Simulation summary

According to r2SCAN+rVV10//rev-vdW-DF2, the cyclic adsorbate cyclo[CH(CH₃)CH₂CH₂CH₂CH₂] on a Rh(211) slab (remark: the same calculation in rev-vdW-DF2 missed its lab check on binding energies; the slab's lower magnetic state isn't used) has an adsorption free energy in the harmonic approximation at 200 °C and 10 Pa of 0.12 eV, an adsorption free energy in the harmonic approximation at 300 °C and 10 Pa of 0.38 eV and an adsorption free energy in the harmonic approximation at 400 °C and 10 Pa of 0.64 eV.
At the r2SCAN+rVV10 level, CF on the bare tungsten (110) surface (non-dissociative adsorption, θ = 0.88 nm⁻²) shows an E_def(surface) of 0.18 eV, a deformation energy of the adsorbate of 0.13 eV, an interaction term of the adsorption energy, with adsorbate and surface in their deformed geometries of -6.11 eV, a non-local dispersion part of the adsorption energy of -0.18 eV, a change in vibrational zero-point energy (ZPE) due to adsorption of 0.08 eV and a maximum harmonic frequency of the adsorbate of 1059 cm-1.